Simulation summary

| crystal | theory | remark | result |
|---|---|---|---|
| I-42d ZnSiAs2(110) on F-43m AlP(110) | r2SCAN+rVV10 with dielectric-dependent hybrid r2SCAN band edges | not checked against measurements | valence band lineup (film measured from the substrate) 1.09 eV; conduction band lineup (film measured from the substrate) 0.31 eV |
| InSe(0001) (P-6m2)/Al₄C₃(0001) (R-3m) | r2SCAN+rVV10 with HSE06 band edges | - | valence band lineup (film measured from the substrate) -0.83 eV; conduction band lineup (film measured from the substrate) -1.87 eV |
| HfO₂(001) (Pbca)/Sc₂O₃(100) (Ia-3) | r2SCAN+rVV10 with HSE06 band edges | - | valence band lineup (film measured from the substrate) -0.70 eV; conduction band lineup (film measured from the substrate) -0.37 eV |
| Mg(0001) (P6₃/mmc) with a MoN(11-20) (P6₃mc) overlayer | r2SCAN+rVV10 | - | interfacial work of separation 2.31 J/m^2; shortest interatomic distance across the interface 2.11 angstrom; contact potential difference 0.19 eV |
| junction between Ge and Zn₀.₈₁₂₅Mg₀.₁₈₇₅S₀.₈₇₅Te₀.₁₂₅ on a (110) GaAs substrate | HSE06 + spin-orbit coupling | - | valence band lineup (first layer measured from the second layer) 1.684 eV; calculated bandgap of the first layer 0.711 eV; calculated bandgap of the second layer 2.463 eV |
| GdAlO₃(001) (Pnma) with an Ir(110) (Fm-3m) overlayer | r2SCAN+rVV10 | - | shortest interatomic distance across the interface 1.99 angstrom; interface dipole barrier 0.13 eV |
| a-Al₀.₅Zr₀.₅O₁.₂₇N₀.₃₂ on a single-layer MoSe₂ substrate | r²SCAN | a learned potential made the glass; this method failed its lab check | insulator density 4.238 g/cc; insulator ε∞ 4.093 |
| Ga₄GeO₈(20-1) (C2/m) with a Pt₂Si(100) (I4/mmm) overlayer | r2SCAN+rVV10 | this method failed a lab check: work of separation | interfacial work of separation 0.52 J/m^2 |
| RbLuSe₂(10-11) (R-3m) with an Ag₃PS₄(110) (Pmn2₁) overlayer | r2SCAN+rVV10 | - | interfacial work of separation 0.40 J/m^2; shortest interatomic distance across the interface 2.57 angstrom; interface dipole barrier 0.85 eV |
| TiN(001) on top of LiNbO₃(11−20) | r2SCAN+rVV10 | - | interfacial distance 1.92 angstrom |
| CdGeAs₂(110) (I-42d)/CdS(110) (F-43m) | r2SCAN+rVV10 | not checked against measurements | valence band lineup (film measured from the substrate) 1.18 eV; conduction band lineup (film measured from the substrate) -0.21 eV |
| BaTiO₃(100) (Amm2) with a CuTe(001) (Pmmn) overlayer | r2SCAN+rVV10 | - | shortest interatomic distance across the interface 3.30 angstrom; interface dipole barrier 1.53 eV |
| Rh₃Fe/a-Al₂O₃ | r2SCAN with HSE06 band edges | a learned potential made the glass; doubtful | Schottky barrier to the valence band 3.62 eV |
| a-SiO₂ on a Ge(001) substrate | r2SCAN with dielectric-dependent hybrid r2SCAN band edges | a learned potential made the glass; this method missed its lab check | hole tunneling barrier 4.90 eV; IPE threshold 4.77 eV |
| a-Y₀.₆Zn₀.₄O₁.₃ on a GaN substrate | r²SCAN | a learned potential made the glass | insulator density 5.097 g/cc; insulator ε∞ 3.816 |
| Cr(110) on top of Ta₃N₅(011) | r2SCAN+rVV10 | this method failed its lab check | interfacial work of separation 2.41 J/m^2; W_adh (upper limit 2 × metal surface energy) 2.41 J/m^2; angle of contact 103 ° |
| CdTe(110) (F-43m) with a TiSi₂(001) (Cmcm) overlayer | r2SCAN+rVV10 | this method failed a lab check: work of separation | interfacial work of separation 0.84 J/m^2 |
| MgAl₂O₄(100) (Fd-3m) with a CoAsS(010) (Pca2₁) overlayer | r2SCAN+rVV10 | - | shortest interatomic distance across the interface 1.94 angstrom |
| P4/nmm BiOF(001) on Fm-3m Cs2TeCl6(100) | r2SCAN+rVV10 with HSE06 band edges | - | valence band lineup (film measured from the substrate) -1.57 eV |
| Mg₃P₂(100) (Ia-3)/OsAs₂(101) (Pnnm) | r2SCAN+rVV10 with HSE06 band edges | - | valence band lineup (film measured from the substrate) -0.84 eV; conduction band lineup (film measured from the substrate) 0.14 eV |
| junction between ZnTe and CdMgSe (Cd fraction 0.625) on a (001) ZnTe substrate | HSE06 + spin-orbit coupling | - | conduction band lineup (second layer measured from the first layer) -0.980 eV; valence band lineup (first layer measured from the second layer) 1.050 eV; calculated bandgap of the first layer 1.989 eV; calculated bandgap of the second layer 2.059 eV |
| BaSrTi₂O₆(100) (I4mm) [perovskite (110)] with a MoSi₂(001) (I4/mmm) overlayer | r2SCAN+rVV10 | this method failed a lab check: work of separation | interfacial work of separation 1.68 J/m^2 |
| junction between AlGaAs (Al fraction 0.4375) and Al₀.₀₆₂₅Ga₀.₉₃₇₅As₀.₈₁₂₅P₀.₁₈₇₅ on a (001) GaAs substrate | HSE06 + spin-orbit coupling | - | conduction band lineup (second layer measured from the first layer) -0.227 eV; valence band lineup (first layer measured from the second layer) -0.164 eV; calculated bandgap of the first layer 1.916 eV; calculated bandgap of the second layer 1.525 eV |
| YGe on AlGaN2(000-1) | r2SCAN with HSE06 band edges | this method failed its lab check | Schottky barrier to the conduction band 1.61 eV; Schottky barrier to the valence band 2.57 eV |